DFT results

crystal, symmetry, case, functional, remark, heat of formation [eV per atom]
TaNb4CrC3, Cm, -, r2SCAN meta-GGA, -, -0.47
AlLa2NiO6, "R-3, #148", -, DFT-LDA, doubtful: it includes the strain energy of another functional's geometry, -2.99
Cu3ScAl2Se6, C2, -, DFT-LDA, doubtful: it includes the strain energy of another functional's geometry, -0.68
SrTe3, "P-42_1m, #113", -, r²SCAN+D3(BJ), -, -0.95
Bi2SnTi6, "P-62m, #189", -, r²SCAN+SOC, -, -0.18
S4Te2Ti3, "P3m1, #156", -, HSE06+D3(BJ), doubtful: it includes the strain energy of another functional's geometry, -1.30
MgPbSe2, "R-3m, #166", "50% unlike-species pairs, P-1 ordering", GAM, doubtful: it includes the strain energy of another functional's geometry, -0.50
HfSe3Sr, "I4/mcm, #140", -, MACE-MPA-0 (machine-learned potential), -, -1.53
VPt4Se10, C2/m, -, rev-vdW-DF2, -, -0.40
Sn2CdBi2, I4/mmm, -, r2SCAN meta-GGA, -, 0.24
As3Ga3InSb, "P3m1, #156", -, r2SCAN meta-GGA, -, -0.33
Al4SSe2Te, "P3m1, #156", -, PBEsol+D3(BJ), doubtful: it includes the strain energy of another functional's geometry, -0.58
Mo2Nb4W3, "P-3m1, #164", -, HSE06 hybrid DFT, -, -0.10
InGaAl4N2As4, C2/m, -, DFT (PBEsol), -, -0.22
GeHf2O8Zn2, "C2/m, #12", -, r2SCAN meta-GGA, -, -2.58
C26H26Br2N2Se3, "P-1, #2", -, r²SCAN+D3(BJ), doubtful: it includes the strain energy of another functional's geometry, -0.02